First-principles data

At the DD-RSH-CAM level, interstitial cobalt (Co_i) in ordered Mg0.5Zn0.5Se (#115) (an ordered alloy) (remark: a lower state may be missing; this method missed its lab check on levels) shows an E_ZPL (hole capture, initial charge +1) of 2.38 eV, a lattice reorganization energy λ (h⁺ capture, initial q = +1) of 0.48 eV, a ⟨ħω⟩ (h⁺ capture, initial q = +1) of 30 meV, a lower bound on the Huang–Rhys factor S for hole capture in charge state +1 of 16.1, a classical barrier ΔEb for non-radiative hole capture in the +1 charge state of 1.87 eV and a luminescence band maximum for radiative capture of a hole by the defect with charge +1 of 1.90 eV.